CaRuPtSi<sub>2</sub> (space group #119) | MACE-MPA-0 (machine-learned potential) | lowest optical phonon at the zone centre (negative if imaginary): 132.3 cm⁻¹
Li<sub>2</sub>BaS<sub>2</sub> (space group #164) | PBEsol | formation energy: -1.63 eV per atom
Nb<sub>3</sub>Mo<sub>2</sub>WRu<sub>3</sub>Ni<sub>3</sub> (space group #2) | HSE06 | formation energy: -0.08 eV per atom
Ga<sub>2</sub>Al<sub>5</sub>P<sub>4</sub>Sb<sub>3</sub> (space group #160) | HSE06 | computed smallest direct gap: 0.566 eV | hole mass (harmonic mean over directions): 0.242 m_e
YNbSe<sub>4</sub> (space group #15), +2% equibiaxial strain in (010) | r2SCAN (remark: without LO-TO splitting) | highest zone-center phonon frequency: 273 cm⁻¹
TaNb3S8 (space group C2/m) | LDA | volume: 17.6 Å³ per atom
MgCdPt<sub>2</sub>In<sub>2</sub> (space group #115), -1% equibiaxial strain in (001) | rMS-RPBEl | density of states within about 0.2 eV of the Fermi level: 0.406 states/eV per atom
antiperovskite Sr3SnO (space group Pm-3m) | MACE-MPA-0+D3(BJ) (machine-learned potential) | volume: 26.5 Å³ per atom
ZrHf<sub>2</sub>TaN<sub>4</sub> (space group #10), keeping the ZrTi<sub>2</sub>TaN<sub>4</sub> lattice | r2SCAN | density of states within about 0.2 eV of the Fermi level: 0.307 states/eV per atom
LiIrNiGa (space group #44) | r2SCAN | volume: 12.1 Å³ per atom
GaAl<sub>2</sub>SbAs<sub>2</sub> (space group #44) | PET-OMAD-S (machine-learned potential) | shear modulus (Hill average): 34.37 GPa | Young's modulus (Hill average): 86.57 GPa | Poisson's ratio (Hill average): 0.259 | Vickers hardness (empirical estimate): 5.191 GPa | longitudinal speed of sound in a polycrystal: 4.886 km/s | transverse speed of sound in a polycrystal: 2.785 km/s
AlB<sub>6</sub>N<sub>4</sub>P<sub>3</sub> (space group #160), +1.5% equibiaxial strain in (0001) | PBEsol | density of states within about 0.4 eV of the Fermi level: 0.035 states/eV per atom | energy relative to the unstrained cell: 5.525 meV/atom | mean in-plane stress, positive in tension: 6.627 GPa
Ga<sub>3</sub>Al<sub>3</sub>N<sub>2</sub>As<sub>4</sub> (space group #156) | HSE06 | volume: 18.8 Å³ per atom
Fr<sub>2</sub>Ag<sub>3</sub>Cl<sub>5</sub> (space group #12), keeping the Fr<sub>2</sub>Na<sub>3</sub>Cl<sub>5</sub> lattice | PET-MAD-S 1.6 (machine-learned potential) | lowest optical phonon at the zone centre (negative if imaginary): -34.29 cm⁻¹
LaInS<sub>2</sub> (space group #166) | SCAN | mean electron effective mass: 0.29 electron masses
K3NaCl4 (space group Cmmm) | optB88-vdW | volume: 28.5 Å³ per atom
KGaS<sub>2</sub> (potassium gallium disulfide) (space group #140) | PET-MAD-S 1.6 (machine-learned potential) | elastic constant C44: 17.43 GPa | Poisson's ratio (Hill average): 0.223 | longitudinal speed of sound in a polycrystal: 4.419 km/s | transverse speed of sound in a polycrystal: 2.637 km/s | elastic Debye temperature: 304.7 K
CaMgGe (space group #129) | HSE06 | computed band gap: 0.48 eV
SiSn (space group #187), -0.8% equibiaxial strain in (0001) | HSE06 | volume: 26.6 Å³ per atom
Ba<sub>2</sub>SrSb<sub>2</sub> (space group #164) | HSE06 | computed smallest direct gap: 1.126 eV
NiAu<sub>2</sub>Zn (space group #119) | MACE-MPA-0 (machine-learned potential) | lowest optical phonon at the zone centre (negative if imaginary): 83.54 cm⁻¹
WPtRu (space group #129), keeping the WPtCu lattice | PBEsol | resistivity at 300 K: 18.5 μΩ cm
Ba<sub>3</sub>BiO (space group #221) | HSE06 | density of states within about 0.2 eV of the Fermi level: 0.486 states/eV per atom
SrPbP (space group P4/nmm), at 1.5 GPa | HSE06 | volume: 29.0 Å³ per atom